Q: What does ωB97X-D3(BJ) give for the pre-reaction complex of the gas-phase protolysis Ta(CH₃)₃Cl₂ + CH₃C(O)OH → Ta(CH₃C(O)O)(CH₃)₃Cl + HCl (singlet)?
A: The length of the Ta–Cl bond that is cleaved in the reaction is 2.40 Å, the MBO(Ta–Cl) for the bond broken during the reaction is 0.92, the length of the H–O bond that is cleaved in the reaction is 0.99 Å, the MBO(H–O) for the bond broken during the reaction is 0.90, the Ta–O distance (bond formed in the reaction) is 2.42 Å and the Mayer bond index of the Ta-O bond that the reaction creates is 0.25.

Task: estimate the ωB97X-D3(BJ) result for the transition state of the gas-phase ligand exchange Ta(CH3)3Cl2 + GeH4 → TaH(CH3)3Cl + GeH3Cl (singlet path).
Answer: r_Ta–Cl (breaking bond) 2.59 Å, MBO(Ta–Cl) for the breaking bond 0.55, r_Ge–H (breaking bond) 1.75 Å, MBO(Ge–H) for the breaking bond 0.41, r(Ta–H) for the bond being formed 1.84 Å and Mayer bond order of the developing tantalum–hydrogen bond 0.48